{"formula": "In-Ga-O in the amorphous phase (In:Ga at. ratio 1:1)", "case": "In atom (neighbours O at 2.06, 2.08, 2.09, 2.13 and 2.18 Å; nearest metal Ga at 3.00 Å; 5.25 Å from the defect) at an O vacancy holding one H (charge 0; as H on metal; the missing O was bonded to 1 In and 2 Ga; nearest metals Ga at 1.8 Å, In at 2.1 Å, Ga at 2.8 Å, In at 3.5 Å and Ga at 3.7 Å)", "xc": "LAK on r²SCAN geometries", "remark": "not checked against measurements; a learned potential made the glass; it may ionize in a larger cell; the isotropic part lacks core polarization; this form is never the stable one in HSE06", "a_iso(¹¹⁵In) [MHz]": 80.0, "¹¹⁵In hyperfine interaction along the principal axis of weakest coupling [MHz]": 78.0, "¹¹⁵In hyperfine coupling tensor principal component (intermediate in magnitude) [MHz]": 78.0, "¹¹⁵In hyperfine coupling tensor principal component (largest in magnitude) [MHz]": 83.0}
{"formula": "amorphous In-Ga-Zn-O (In:Ga:Zn = 3:1:1)", "case": "In atom (neighbours O at 2.09, 2.09, 2.16 and 2.24 Å; H at 2.23 Å; nearest metal Ga at 2.83 Å; 2.1 Å from the defect) at an O vacancy with one H 3.0 Å away (charge 0; as H on metal; the missing O was bonded to 2 In, 1 Ga and 1 Zn; the metals nearest to the vacant site are In at 2.0 Å, In at 2.1 Å, In at 2.5 Å, Zn at 2.6 Å and Ga at 3.2 Å)", "xc": "HSE06 on r²SCAN geometries", "remark": "not checked against measurements; a learned potential made the glass; this method's Ga and In couplings were 30 to 70% too small in two measured radicals; the isotropic part lacks core polarization; this form is never the stable one in HSE06", "a_iso(¹¹⁵In) [MHz]": 1404, "¹¹⁵In hyperfine interaction along the principal axis of weakest coupling [MHz]": 1356, "¹¹⁵In hyperfine coupling tensor principal component (intermediate in magnitude) [MHz]": 1358, "¹¹⁵In hyperfine coupling tensor principal component (largest in magnitude) [MHz]": 1497}
{"formula": "amorphous In-Ga oxide (In:Ga = 1:2)", "case": "In atom (neighbours O at 2.04, 2.13, 2.15 and 2.21 Å; nearest metal In at 3.14 Å; 3.73 Å from the defect) with the most spin in its sphere at an O vacancy holding one H (charge 0; as H on metal; the missing O was bonded to 4 In; nearest metals In at 2.0 Å, In at 2.3 Å, In at 2.4 Å, Ga at 3.4 Å and Ga at 3.6 Å)", "xc": "LAK on r²SCAN geometries", "remark": "not checked against measurements; a learned potential made the glass; it may ionize in a larger cell; the isotropic part lacks core polarization; this form is never the stable one in HSE06", "a_iso(¹¹⁵In) [MHz]": 3201, "¹¹⁵In hyperfine interaction along the principal axis of weakest coupling [MHz]": 3182, "¹¹⁵In hyperfine coupling tensor principal component (intermediate in magnitude) [MHz]": 3186, "¹¹⁵In hyperfine coupling tensor principal component (largest in magnitude) [MHz]": 3236}
{"formula": "In-Ga-O in the amorphous phase (In:Ga at. ratio 1:5)", "case": "In atom (neighbours O at 2.12, 2.15, 2.16, 2.20, 2.22 and 2.26 Å; nearest metal Ga at 3.09 Å; 4.85 Å from the defect) at an O vacancy holding one H (charge 0; as H on metal; the missing O was bonded to 1 In and 2 Ga; nearest metals Ga at 1.9 Å, In at 2.2 Å, Ga at 2.3 Å, Ga at 3.1 Å and Ga at 3.5 Å)", "xc": "HSE06 on r²SCAN geometries", "remark": "not checked against measurements; a learned potential made the glass; this method's Ga and In couplings were 30 to 70% too small in two measured radicals; the isotropic part lacks core polarization; this form is never the stable one in HSE06", "a_iso(¹¹⁵In) [MHz]": 81.2, "¹¹⁵In hyperfine interaction along the principal axis of weakest coupling [MHz]": 78.9, "¹¹⁵In hyperfine coupling tensor principal component (intermediate in magnitude) [MHz]": 79.2, "¹¹⁵In hyperfine coupling tensor principal component (largest in magnitude) [MHz]": 85.5}
{"formula": "underdense amorphous InGaZnO4 of density 5.53 g/cm³", "case": "In atom (neighbours O at 2.03, 2.05, 2.22, 2.26, 2.27 and 2.60 Å; nearest metal Zn at 3.13 Å; 4.59 Å from the defect) at an O vacancy holding one H (charge 0; as H on metal; the missing O was bonded to 2 In and 1 Ga; nearest metals In at 1.7 Å, In at 2.1 Å, Ga at 2.9 Å, Zn at 3.0 Å and Ga at 3.1 Å)", "xc": "LAK on r²SCAN geometries", "remark": "not checked against measurements; a learned potential made the glass; it may ionize in a larger cell; the isotropic part lacks core polarization; this form is never the stable one in HSE06", "a_iso(¹¹⁵In) [MHz]": 67.0, "¹¹⁵In hyperfine interaction along the principal axis of weakest coupling [MHz]": 66.1, "¹¹⁵In hyperfine coupling tensor principal component (intermediate in magnitude) [MHz]": 66.6, "¹¹⁵In hyperfine coupling tensor principal component (largest in magnitude) [MHz]": 68.3}
{"formula": "In-Ga-O in the amorphous phase (In:Ga at. ratio 2:1)", "case": "In atom (neighbours O at 2.08, 2.19, 2.22, 2.23, 2.25 and 2.61 Å; nearest metal Ga at 3.09 Å; 3.42 Å from the defect) at an O vacancy with one H 2.7 Å away (charge 0; as H on metal; the missing O was bonded to 2 In and 2 Ga; the metals nearest to the vacant site are In at 1.9 Å, Ga at 2.1 Å, In at 2.2 Å, Ga at 2.5 Å and Ga at 3.6 Å)", "xc": "r²SCAN", "remark": "not checked against measurements; a learned potential made the glass; this method's Ga and In couplings were 30 to 70% too small in two measured radicals; the isotropic part lacks core polarization; this form is never the stable one in HSE06", "a_iso(¹¹⁵In) [MHz]": 65.7, "¹¹⁵In hyperfine interaction along the principal axis of weakest coupling [MHz]": 63.8, "¹¹⁵In hyperfine coupling tensor principal component (intermediate in magnitude) [MHz]": 64.0, "¹¹⁵In hyperfine coupling tensor principal component (largest in magnitude) [MHz]": 69.3}
{"formula": "amorphous In-Ga-Zn-O (In:Ga:Zn = 1:2:1)", "case": "In atom (neighbours O at 2.18, 2.19, 2.19, 2.22, 2.23 and 2.23 Å; nearest metal Ga at 3.12 Å; 3.92 Å from the defect) at an O vacancy with one H 3.8 Å away (charge 0; as H on metal; the missing O was bonded to 1 In and 2 Ga; the metals nearest to the vacant site are In at 1.5 Å, Ga at 1.8 Å, Zn at 2.3 Å, Ga at 2.8 Å and Zn at 3.7 Å)", "xc": "LAK on r²SCAN geometries", "remark": "not checked against measurements; a learned potential made the glass; the isotropic part lacks core polarization; this form is never the stable one in HSE06", "a_iso(¹¹⁵In) [MHz]": -30.1, "¹¹⁵In hyperfine interaction along the principal axis of weakest coupling [MHz]": -29.6, "¹¹⁵In hyperfine coupling tensor principal component (intermediate in magnitude) [MHz]": -29.9, "¹¹⁵In hyperfine coupling tensor principal component (largest in magnitude) [MHz]": -30.6}
{"formula": "In-Ga-O in the amorphous phase (In:Ga at. ratio 3:1)", "case": "In atom (neighbours O at 2.15, 2.18, 2.20, 2.21, 2.38 and 2.40 Å; nearest metal Ga at 3.11 Å; 4.97 Å from the defect) at an O vacancy with one H 2.6 Å away (charge 0; as H on metal; the missing O was bonded to 2 In and 1 Ga; the metals nearest to the vacant site are Ga at 1.9 Å, In at 2.3 Å, In at 2.3 Å, Ga at 3.0 Å and In at 3.4 Å)", "xc": "r²SCAN", "remark": "not checked against measurements; a learned potential made the glass; this method's Ga and In couplings were 30 to 70% too small in two measured radicals; the isotropic part lacks core polarization; this form is never the stable one in HSE06", "a_iso(¹¹⁵In) [MHz]": 45.3, "¹¹⁵In hyperfine interaction along the principal axis of weakest coupling [MHz]": 44.1, "¹¹⁵In hyperfine coupling tensor principal component (intermediate in magnitude) [MHz]": 44.8, "¹¹⁵In hyperfine coupling tensor principal component (largest in magnitude) [MHz]": 47.0}
{"formula": "amorphous In-Ga-Zn-O (In:Ga:Zn = 2:3:1)", "case": "In atom (neighbours O at 2.05, 2.10, 2.14, 2.40 and 2.49 Å; nearest metal Ga at 3.15 Å; 2.13 Å from the defect) at an O vacancy holding one H (charge 0; as H on metal; the missing O was bonded to 2 In and 2 Ga; nearest metals Ga at 2.0 Å, In at 2.1 Å, Ga at 2.2 Å, In at 2.2 Å and Zn at 3.4 Å)", "xc": "r²SCAN", "remark": "not checked against measurements; a learned potential made the glass; it may ionize in a larger cell; this method's Ga and In couplings were 30 to 70% too small in two measured radicals; the isotropic part lacks core polarization; this form is never the stable one in HSE06", "a_iso(¹¹⁵In) [MHz]": 755, "¹¹⁵In hyperfine interaction along the principal axis of weakest coupling [MHz]": 742, "¹¹⁵In hyperfine coupling tensor principal component (intermediate in magnitude) [MHz]": 744, "¹¹⁵In hyperfine coupling tensor principal component (largest in magnitude) [MHz]": 778}
{"formula": "amorphous In-Ga-Zn oxide (In:Ga:Zn = 10:1:1)", "case": "In atom (neighbours O at 2.08, 2.12, 2.13, 2.16 and 2.19 Å; nearest metal In at 3.07 Å; 2.2 Å from the defect) at an O vacancy (charge +1; the missing O was bonded to 2 In and 1 Ga; nearest metals In at 1.8 Å, In at 2.2 Å, Ga at 2.8 Å, In at 3.2 Å and In at 3.5 Å)", "xc": "r²SCAN", "remark": "not checked against measurements; a learned potential made the glass; it may ionize in a larger cell; this method's Ga and In couplings were 30 to 70% too small in two measured radicals; the isotropic part lacks core polarization; this form is never the stable one in HSE06", "a_iso(¹¹⁵In) [MHz]": 123, "¹¹⁵In hyperfine interaction along the principal axis of weakest coupling [MHz]": 111, "¹¹⁵In hyperfine coupling tensor principal component (intermediate in magnitude) [MHz]": 114, "¹¹⁵In hyperfine coupling tensor principal component (largest in magnitude) [MHz]": 146}
{"formula": "amorphous In-Ga-Zn oxide (In:Ga:Zn = 1:1:2)", "case": "In atom (neighbours O at 2.11, 2.16 and 2.18 Å; H at 2.05 Å; nearest metal Zn at 2.78 Å; 1.63 Å from the defect) with the most spin in its sphere at an O vacancy holding one H (charge 0; as H on metal; the missing O was bonded to 1 In, 1 Ga and 2 Zn; nearest metals In at 1.6 Å, Zn at 2.3 Å, Zn at 2.4 Å, Ga at 2.4 Å and Ga at 3.5 Å)", "xc": "LAK on r²SCAN geometries", "remark": "not checked against measurements; a learned potential made the glass; the isotropic part lacks core polarization; this form is never the stable one in HSE06", "a_iso(¹¹⁵In) [MHz]": 3897, "¹¹⁵In hyperfine interaction along the principal axis of weakest coupling [MHz]": 3813, "¹¹⁵In hyperfine coupling tensor principal component (intermediate in magnitude) [MHz]": 3827, "¹¹⁵In hyperfine coupling tensor principal component (largest in magnitude) [MHz]": 4051}
{"formula": "In-Zn-O in the amorphous phase (In:Zn at. ratio 2:1)", "case": "In atom (neighbours O at 2.09, 2.14, 2.21 and 2.23 Å; H at 2.14 Å; nearest metal In at 3.17 Å; 1.76 Å from the defect) at an O vacancy with one H 3.1 Å away (charge 0; as H on metal; the missing O was bonded to 3 In and 1 Zn; the metals nearest to the vacant site are In at 1.8 Å, In at 2.2 Å, In at 2.2 Å, In at 3.4 Å and In at 3.5 Å)", "xc": "HSE06 on r²SCAN geometries", "remark": "not checked against measurements; a learned potential made the glass; the structure isn't a minimum in HSE06; this method's Ga and In couplings were 30 to 70% too small in two measured radicals; the isotropic part lacks core polarization; this form is never the stable one in HSE06", "a_iso(¹¹⁵In) [MHz]": 1346, "¹¹⁵In hyperfine interaction along the principal axis of weakest coupling [MHz]": 1288, "¹¹⁵In hyperfine coupling tensor principal component (intermediate in magnitude) [MHz]": 1292, "¹¹⁵In hyperfine coupling tensor principal component (largest in magnitude) [MHz]": 1460}
{"formula": "amorphous In-Zn oxide (In:Zn = 5:1)", "case": "In atom (neighbours O at 2.18, 2.24, 2.28, 2.34, 2.39 and 2.54 Å; H at 1.82 Å; nearest metal In at 3.26 Å; 1.82 Å from the defect) at an O vacancy with one H 2.3 Å away (charge 0; as H on metal; the missing O was bonded to 3 In; the metals nearest to the vacant site are In at 1.9 Å, In at 2.1 Å, In at 2.2 Å, In at 2.9 Å and In at 3.3 Å)", "xc": "r²SCAN", "remark": "not checked against measurements; a learned potential made the glass; it may ionize in a larger cell; this method's Ga and In couplings were 30 to 70% too small in two measured radicals; the isotropic part lacks core polarization; this form is never the stable one in HSE06", "a_iso(¹¹⁵In) [MHz]": 186, "¹¹⁵In hyperfine interaction along the principal axis of weakest coupling [MHz]": 177, "¹¹⁵In hyperfine coupling tensor principal component (intermediate in magnitude) [MHz]": 178, "¹¹⁵In hyperfine coupling tensor principal component (largest in magnitude) [MHz]": 204}
{"formula": "amorphous In-Ga-Zn-O (In:Ga:Zn = 2:1:3)", "case": "metal with the most spin at an O vacancy holding one H (charge 0; with one electron trapped on metals)", "xc": "r²SCAN", "remark": "not checked against measurements; a learned potential made the glass; this method's Ga and In couplings were 30 to 70% too small in two measured radicals; the isotropic part lacks core polarization; such forms are almost never the stable ones; most sites may ionize in a larger cell; some sites aren't minima in HSE06; some sites have a separate and much higher structure than the next lower charge's", "isotropic ¹¹⁵In hyperfine coupling, mean over 6 sites where that is In [MHz]": 3223, "¹¹⁵In contact hyperfine constant (min over sites where that atom is In, N = 6) [MHz]": 1632, "maximum ¹¹⁵In a_iso across the 6 sites where that metal is indium [MHz]": 5056, "variation (1σ) of the isotropic hyperfine coupling constant of the ¹¹⁵In nucleus over 6 sites where that metal is In [MHz]": 1347}
{"formula": "amorphous In-Ga-Zn-O (In:Ga:Zn = 4:1:1)", "case": "In atom (neighbours O at 2.04, 2.08, 2.15, 2.17 and 2.19 Å; nearest metal Ga at 2.99 Å; 4.38 Å from the defect) at an O vacancy with one H 3.5 Å away (charge 0; as H on metal; the missing O was bonded to 2 In, 1 Ga and 1 Zn; the metals nearest to the vacant site are Zn at 1.9 Å, In at 1.9 Å, Zn at 2.7 Å, In at 2.7 Å and In at 3.5 Å)", "xc": "HSE06 on r²SCAN geometries", "remark": "not checked against measurements; a learned potential made the glass; it may ionize in a larger cell; this method's Ga and In couplings were 30 to 70% too small in two measured radicals; the isotropic part lacks core polarization; this form is never the stable one in HSE06", "a_iso(¹¹⁵In) [MHz]": 57.8, "¹¹⁵In hyperfine interaction along the principal axis of weakest coupling [MHz]": 56.4, "¹¹⁵In hyperfine coupling tensor principal component (intermediate in magnitude) [MHz]": 56.6, "¹¹⁵In hyperfine coupling tensor principal component (largest in magnitude) [MHz]": 60.4}
{"formula": "amorphous In-Ga-Zn oxide (In:Ga:Zn = 5:1:6)", "case": "In atom (neighbours O at 2.08, 2.11, 2.14, 2.17 and 2.20 Å; nearest metal Zn at 3.06 Å; 4.86 Å from the defect) at an O vacancy with one H 2.7 Å away (charge 0; as H on metal; the missing O was bonded to 2 In and 2 Zn; the metals nearest to the vacant site are In at 2.0 Å, Zn at 2.0 Å, In at 2.2 Å, Zn at 2.7 Å and Ga at 3.6 Å)", "xc": "LAK on r²SCAN geometries", "remark": "not checked against measurements; a learned potential made the glass; the isotropic part lacks core polarization; this form is never the stable one in HSE06", "a_iso(¹¹⁵In) [MHz]": 23.3, "¹¹⁵In hyperfine interaction along the principal axis of weakest coupling [MHz]": 22.1, "¹¹⁵In hyperfine coupling tensor principal component (intermediate in magnitude) [MHz]": 22.2, "¹¹⁵In hyperfine coupling tensor principal component (largest in magnitude) [MHz]": 25.5}
{"formula": "amorphous In-Ga-Zn oxide (In:Ga:Zn = 2:1:1)", "case": "In atom (neighbours O at 2.10, 2.19, 2.20, 2.21 and 2.28 Å; H at 2.01 Å; nearest metal Zn at 3.17 Å; 2.01 Å from the defect) at an O vacancy holding one H (charge 0; as H on metal; the missing O was bonded to 3 In and 1 Zn; nearest metals In at 2.0 Å, In at 2.1 Å, In at 2.4 Å, Zn at 2.5 Å and Zn at 3.5 Å)", "xc": "HSE06 on r²SCAN geometries", "remark": "not checked against measurements; a learned potential made the glass; it may ionize in a larger cell; this method's Ga and In couplings were 30 to 70% too small in two measured radicals; the isotropic part lacks core polarization; this form is never the stable one in HSE06", "a_iso(¹¹⁵In) [MHz]": 712, "¹¹⁵In hyperfine interaction along the principal axis of weakest coupling [MHz]": 683, "¹¹⁵In hyperfine coupling tensor principal component (intermediate in magnitude) [MHz]": 687, "¹¹⁵In hyperfine coupling tensor principal component (largest in magnitude) [MHz]": 766}
{"formula": "amorphous In-Ga-Zn oxide (In:Ga:Zn = 1:4:1)", "case": "metal with the most spin at an O vacancy holding one H (charge 0; with one electron trapped on metals)", "xc": "HSE06 on r²SCAN geometries", "remark": "not checked against measurements; a learned potential made the glass; this method's Ga and In couplings were 30 to 70% too small in two measured radicals; the isotropic part lacks core polarization; such forms are almost never the stable ones; most sites may ionize in a larger cell; some sites aren't minima in HSE06", "isotropic ¹¹⁵In hyperfine coupling, mean over 4 sites where that is In [MHz]": 6531, "¹¹⁵In contact hyperfine constant (min over sites where that atom is In, N = 4) [MHz]": 5268, "maximum ¹¹⁵In a_iso across the 4 sites where that metal is indium [MHz]": 7671, "variation (1σ) of the isotropic hyperfine coupling constant of the ¹¹⁵In nucleus over 4 sites where that metal is In [MHz]": 991}
{"formula": "amorphous In-Ga-Zn-O (In:Ga:Zn = 4:2:3)", "case": "In atom (neighbours O at 2.09, 2.10, 2.11, 2.23 and 2.38 Å; nearest metal In at 3.33 Å; 7.32 Å from the defect) at an O vacancy holding one H (charge 0; as H on metal; the missing O was bonded to 3 In; nearest metals In at 2.1 Å, In at 2.2 Å, In at 2.3 Å, Ga at 3.0 Å and Zn at 3.4 Å)", "xc": "r²SCAN", "remark": "not checked against measurements; a learned potential made the glass; it may ionize in a larger cell; this method's Ga and In couplings were 30 to 70% too small in two measured radicals; the isotropic part lacks core polarization; this form is never the stable one in HSE06", "a_iso(¹¹⁵In) [MHz]": 101, "¹¹⁵In hyperfine interaction along the principal axis of weakest coupling [MHz]": 101, "¹¹⁵In hyperfine coupling tensor principal component (intermediate in magnitude) [MHz]": 101, "¹¹⁵In hyperfine coupling tensor principal component (largest in magnitude) [MHz]": 102}
{"formula": "amorphous In-Ga-Zn-O (In:Ga:Zn = 1:3:2)", "case": "In atom (neighbours O at 2.12, 2.14, 2.20, 2.20, 2.21 and 2.25 Å; nearest metal In at 3.19 Å; 5.07 Å from the defect) at an O vacancy with one H 4.2 Å away (charge 0; as H on metal; the missing O was bonded to 2 In and 1 Ga; the metals nearest to the vacant site are Ga at 1.9 Å, Zn at 1.9 Å, Zn at 2.3 Å, In at 3.1 Å and Ga at 3.8 Å)", "xc": "LAK on r²SCAN geometries", "remark": "not checked against measurements; a learned potential made the glass; the isotropic part lacks core polarization; this form is never the stable one in HSE06", "a_iso(¹¹⁵In) [MHz]": 74.9, "¹¹⁵In hyperfine interaction along the principal axis of weakest coupling [MHz]": 72.0, "¹¹⁵In hyperfine coupling tensor principal component (intermediate in magnitude) [MHz]": 72.2, "¹¹⁵In hyperfine coupling tensor principal component (largest in magnitude) [MHz]": 80.3}